First-principles data

Heusler GaNi2Zr [Fm-3m], (1 1 0) surface, 6.4 Å thick film; rev-vdW-DF2 (remark: doubtful: it includes the strain energy of another functional's geometry); surface formation energy: 1.8 J/m²
PdV5 [C2/m], (1 0 0) surface, 17.7 Å thick film; r2SCAN+D3(BJ) (remark: doubtful: it includes the strain energy of another functional's geometry); surface formation energy: 3.7 J/m²
CsLiSnCl6 [P312], (11-20) surface, 6.5 Å film; r²SCAN; surface formation energy: 0.1 J/m²
indium arsenate [I4_1/amd], (1 0 0) surface, 10.3 Å thick film; WC (remark: doubtful: it includes the strain energy of another functional's geometry); surface formation energy: 0.5 J/m²
TiRh5Ga4 [P4/mmm], (110) surface, 8.3 Å film; GGA-PBEsol; surface formation energy: 1.7 J/m²
La2Rh2In [P4/mbm], (100) surface, 3.8 Å film; r²SCAN; surface formation energy: 1.0 J/m²
AsF6In [R-3], (11-20) surface, 15.2 Å thick film; r²SCAN; surface formation energy: 0.1 J/m²
NbZn5Zr4 [P4/mmm], (1 1 0) surface, 4.8 Å thick film; optB88-vdW (remark: doubtful: it includes the strain energy of another functional's geometry); surface formation energy: 1.7 J/m²
Pb5SSe4 [I4/m], (100) surface, 9.6 Å film; N12 (remark: doubtful: it includes the strain energy of another functional's geometry); surface formation energy: 0.2 J/m²
Ga2IrSc [P2_1/m], (0 0 1) surface, 9.6 Å thick film; WC (remark: doubtful: it includes the strain energy of another functional's geometry); surface formation energy: 1.3 J/m²
Bi5Se8 [F-43m], (0 0 1) surface, 6.0 Å thick film; LDA; surface formation energy: 0.2 J/m²
CuPt3Y2 [P6_3/mmc], (10-10) surface, 4.7 Å thick film; SevenNet-l3i5 (machine-learned potential); surface formation energy: 1.1 J/m²